Calculated properties

With r2SCAN+U, we obtain for V2O3 (C2/c) a formation energy of -2.5 eV per atom. In experiments on V2O3 (R-3c), the formation enthalpy is -296 kcal/mol, or -2.57 eV/atom (298 K). Calculations on orthorhombic Ge4Se9 (Pca21) with HSE06+D3 yield a formation energy of -0.3 eV per atom. Calculations on tetragonal V2MgRb2O7 (P-421m) with r2SCAN+U yield a formation energy of -2.6 eV per atom. Calculations on monoclinic CdHg2Se2S (Cm) with r2SCAN+rVV10 yield a formation energy of -0.4 eV per atom. Calculations on Cu2HgSiTe4 (P-42m) with r2SCAN+rVV10 yield a formation energy of -0.1 eV per atom. Calculations on orthorhombic Fe10ScSi2 (Immm) with r2SCAN yield a formation energy of -0.2 eV per atom. With r2SCAN+U, we obtain for ilmenite TiCoO3 a formation energy of -2.5 eV per atom. Measurements on it find a formation enthalpy of -291.5 kcal/mol, or -2.528 eV/atom (298 K). With r2SCAN, we obtain for SrSmAlO4 (I4mm) a formation energy of -3.5 eV per atom. Calculations on GeAs4S8 (F-43m) with r2SCAN+rVV10 yield a formation energy of -0.1 eV per atom. Calculations on LiTaF6 (R-3) with r2SCAN+rVV10 yield a formation energy of -3.5 eV per atom. Calculations on rhombohedral Pt2Te3 (R-3m) with r2SCAN+D4 yield a formation energy of -0.4 eV per atom. Calculations on Ag3SbSe4 (I-42m) with r2SCAN+rVV10 yield a formation energy of -0.1 eV per atom.